## tetragonal SnIn2CdP4 (P-42m, no. 111)
r2SCAN+rVV10 results
net magnetic moment: 0.0 μB/atom

## tetragonal gadolinium copper oxide (I4/mmm, no. 139)
r2SCAN+U, with HSE06's ε∞ results
highest vibration at Γ, with the longitudinal shift: 663 cm⁻¹
largest principal refractive index: 2.25

## LaSiP3 (Pna21), temperature: 300
Boltzmann equation in the hybrid HSE06 results
mean lattice thermal conductivity at 300 K by the Boltzmann equation in HSE06: 5.77 W/(m K)
lattice thermal conductivity in its worst direction at 300 K by the Boltzmann equation in HSE06: 3.00 W/(m K)
ratio of the best direction's lattice thermal conductivity to the worst's at 300 K by the Boltzmann equation in HSE06: 2.93
mean width of the phonons, as a share of their frequency, at 300 K by the Boltzmann equation in HSE06: 0.92 %
share of the lattice thermal conductivity that is tunnelling between modes at 300 K by the Boltzmann equation in HSE06: 3.01 %

## monoclinic AuCuSiTe3 (P2_1, no. 4)
r²SCAN results
net magnetic moment: 0.0 μB/atom

## (011)-oriented wurtzite-kesterite CZSiS surface
r²SCAN results
surface energy: 0.4 J/m2

## monoclinic Ca5Ge2N6 (C2/m, no. 12)
r²SCAN results
shear modulus: 50 GPa
Young's modulus: 126 GPa

## monoclinic Al2In2ZnHg3Cs4Te12 (C2/c, no. 15)
r²SCAN results
volume: 40 Å³/atom

## tetragonal PdFeSe (P4/nmm, no. 129)
r²SCAN results
formation energy: -0.2 eV/atom

## ilmenite-type MnCoO3
r2SCAN+U results
net magnetic moment: 0.0 μB/atom
experiment: saturation moment per atom 0.144 μB (ilmenite, extrapolated to 0 K and infinite field)

## Ba4ZrO6 (R-3c)
HSE results
calculated band gap: 4.6 eV

## orthorhombic NbTiNdO6 (Pna2_1, no. 33)
r2SCANh results
volume: 12 Å³/atom

## rhombohedral As2Se2S (R-3m, no. 166)
HSE06+D3 results
net magnetic moment: 0.0 μB/atom

## CuBeSi3 (Pmm2), no spin
r²SCAN results
density: 3.28 g/cm³
cohesive energy: 4.32 eV/atom
states at Fermi level: 0.096 per eV per atom

## CdIn2SiN4 (I-42m), temperature: 300, grain: 20
Boltzmann equation in PET-MAD, on a structure that the potential relaxed and DFT didn't results
mean lattice thermal conductivity at 300 K by the Boltzmann equation in a learned potential: 27.73 W/(m K)
lattice thermal conductivity in its best direction at 300 K by the Boltzmann equation in a learned potential: 29.56 W/(m K)
lattice thermal conductivity in its worst direction at 300 K by the Boltzmann equation in a learned potential: 24.07 W/(m K)
ratio of the best direction's lattice thermal conductivity to the worst's at 300 K by the Boltzmann equation in a learned potential: 1.23
mean lattice thermal conductivity with one isotope of each element at 300 K by the Boltzmann equation in a learned potential: 28.71 W/(m K)
mean width of the phonons, as a share of their frequency, at 300 K by the Boltzmann equation in a learned potential: 0.60 %

## Li3NiIr5Zn (Cm)
GGA-PBEsol results
formation energy: -0.1 eV/atom

## monoclinic TiFeBiSrO6 (Pc, no. 7)
r2SCAN+U results
net magnetic moment: 0.0 μB/atom

## CaSc3CO3 (I4132)
r²SCAN results
volume: 12 Å³/atom

## orthorhombic Al3Ru6Fe2Li (Immm, no. 71)
r²SCAN results
largest atomic moment: 2.93 μB
magnetisation: 0.00 T
size of the spin polarisation at Fermi level: 0.00 %
lead of parallel spins over the best other order: -82 meV per magnetic atom

## trigonal GaPtSe3 (P-3m1, no. 164), temperature: 300
r2SCAN+rVV10 results
lattice thermal conductivity along c at 300 K by the Boltzmann equation in r2SCAN: 0.77 W/(m K)

## tetragonal K4O2Br2 (I4/mmm, no. 139)
HSE results
calculated band gap: 3.0 eV

## ScSe5 (Cmcm)
r2SCAN+rVV10 results
calculated band gap: 0.0 eV

## hexagonal Ru3Ti3AsP2 (P-62m, no. 189)
r2SCAN+rVV10 results
shear modulus: 108 GPa
Young's modulus: 279 GPa

## Bi6ThO12 (P1), (-321) surface
r²SCAN results
surface energy: 0.5 J/m2

## rhombohedral PbSr3Te4 (R-3m, no. 166)
r2SCAN+rVV10 results
net magnetic moment: 0.0 μB/atom

## monoclinic NF7C (Cm, no. 8)
HSE06+D3 results
calculated least direct gap: 9.41 eV
density: 1.83 g/cm³
energy above competing phases: 1 meV/atom

## arsenolamprite (arsenic)
r2SCAN+D4 results
bulk modulus: 31 GPa
experiment: As (R-3m): bulk modulus 59 GPa

## cubic perovskite MoPbO3 (Pm-3m, no. 221), compare: mixture
DFT-LDA results
volume in LDA: 12.25 Å³ per atom
formation energy in LDA: -1.864 eV per atom
largest moment on an atom in LDA: 0.00 μB

## LuB3O6 (Cc)
r²SCAN results
electronic permittivity: 2.91
lowest optical vibration at Γ: 66 cm⁻¹
highest vibration at Γ, with the longitudinal shift: 1568 cm⁻¹

## Tl2NiGeO6 (P21/c)
r2SCAN+U results
volume: 11 Å³/atom

## monoclinic Mn8Ba16O25 (P2, no. 3)
r2SCAN+U results
net magnetic moment: 0.0 μB/atom

## orthorhombic CoK2O3 (Cmcm, no. 63)
r2SCAN+U results
calculated least direct gap: 1.87 eV

## monoclinic ScPSe4 (P2_1, no. 4)
HSE results
volume: 29 Å³/atom